DFT results

wurtzite gallium nitride in P6$_{3}$mc, hexagonal, Os$_{\mathrm{Ga}}$, charge 0, spin 1/2, about Cs symmetry, nucleus: Ga with 4 N at 1.95 to 1.96 Å, 3.21 Å from the atom with the most spin
functional: r²SCAN on HSE06 geometries
⁶⁹Ga nuclear quadrupole coupling eQV_zz/h: 4.12 MHz
spin density integrated over the atom's Voronoi cell: 0.007 electrons

monoclinic gallium oxide, V$_{\mathrm{Ga}}$-In$_{\mathrm{Ga}}$ complex, charge -2, spin 1/2, on the Ga site with 4 O at a mean 1.84 Å and the Ga site with 6 O at a mean 2.00 Å, about Cs symmetry, nucleus: Ga with 6 O at 1.93 to 2.06 Å, part of the defect, 3.59 Å from the atom with the most spin
functional: PBEsol on HSE06 geometries
⁶⁹Ga nuclear quadrupole coupling eQV_zz/h: 9.64 MHz
spin density integrated over the atom's Voronoi cell: -0.001 electrons